Calculated properties

| crystal | functional | remark | adatom adsorption energy E_ads (gas-phase atom as zero, negative if bound) [eV] |
|---|---|---|---|
| a single Cu adatom on Cu(100) under 1.5% of biaxial tension | r2SCAN+rVV10 | this method missed its lab check on metal adatoms | -3.454 |
| lone Ir adatom on an Al-doped Ir(111) surface (1/4 of top-layer sites substituted) | RPBE | the same calculation in r2SCAN+rVV10 missed its lab check on metal adatoms; the added element's arrangement is assumed | -5.075 |
| lone Nb ad-atom on Co(0001) | RPBE | the same calculation in r2SCAN+rVV10 missed its lab check on metal adatoms | -5.243 |
| single W adatom on a pseudomorphic Mo monolayer on W(110) | RPBE | the same calculation in r2SCAN+rVV10 missed its lab check on metal adatoms; the added element's arrangement is assumed | -6.053 |
| a single N adatom on Ru(0001) | r2SCAN+rVV10 | not checked against measurements | -6.136 |
| single Ru adatom on a 1-ML pseudomorphic Ir overlayer on Rh(111) | r2SCAN+rVV10 | this method missed its lab check on metal adatoms; the program warned about an electronic state; functionals disagree on its spin; the slab's magnetism may be an artefact; the added element's arrangement is assumed | -5.011 |
| a single Cu adatom on Mo(110) with Au in a quarter of its top layer | PBEsol | the same calculation in r2SCAN+rVV10 missed its lab check on metal adatoms; the added element's arrangement is assumed | -3.737 |
| lone Co ad-atom on Ta(110) | RPBE | the same calculation in r2SCAN+rVV10 missed its lab check on metal adatoms; functionals disagree on its spin | -4.390 |
| single Rh atom adsorbed on the Cl-passivated Si(100)-2×1 surface with one Cl per dimer atom | rev-vdW-DF2 | the same calculation in r2SCAN+rVV10 missed its lab check on metal adatoms; the adatom is metastable, as it's lower once it enters or rearranges the surface; it lies within the top layers, so is no ordinary adatom | -4.931 |
| single V adatom on monolayer MoS2 | r2SCAN+rVV10 | this method missed its lab check on metal adatoms | -2.420 |
| a single Cl adatom on Ag(111) | RPBE | not checked against measurements | -2.694 |